First-principles data

Calculations on ReZrS₄ (#8) with r2SCAN-L yield a D(E) averaged from about 0.2 eV below to about 0.2 eV above EF of 0.269 states/eV per atom. Calculations on AuZrGe₂ (#129) with r2SCAN yield a D(E) averaged from about 0.2 eV below to about 0.2 eV above EF of 0.398 states/eV per atom. Calculations on SnZr₃H (#221) with PBEsol yield a D(E) averaged from about 0.2 eV below to about 0.2 eV above EF of 1.105 states/eV per atom, a polarization-averaged intraband plasma energy of 4.019 eV and a product of resistivity and electron mean free path, averaged over directions of 9.338 10⁻¹⁶ Ω m². With r2SCAN, we obtain for CuSrGe (#187) a D(E) averaged from about 0.2 eV below to about 0.2 eV above EF of 0.564 states/eV per atom, a mean Fermi velocity ⟨vF⟩ of 5.137 10⁵ m/s, a polarization-averaged intraband plasma energy of 4.783 eV, a bare in-plane plasma frequency ωp,ab of 5.673 eV, a ħω_p,c of 2.069 eV and a product of resistivity and electron mean free path, averaged over directions of 14.96 10⁻¹⁶ Ω m².